Calculations on the Mo/o-ZrO₂/Mo stack in short circuit ((001)-oriented Pca2_1 film, (110)-oriented metal) (8 cation planes thick, bcc Mo strained to fit the film, abrupt single-domain model, polarization counted from cubic fluorite, with 1/2 F added for each outermost cation at its top interface, polarized away from the top interface, planes counted from the interface that the polarization points away from) with r²SCAN+rVV10 (remark: not checked against measurements) yield an average Bader charge of the cations in cation plane 1 of 2.59 e, an average Bader charge of the cations in cation plane 2 of 2.68 e, an average Bader charge of the cations in cation plane 3 of 2.68 e, an average Bader charge of the cations in cation plane 4 of 2.68 e, an average Bader charge of the cations in cation plane 5 of 2.68 e and an average Bader charge of the cations in cation plane 6 of 2.68 e.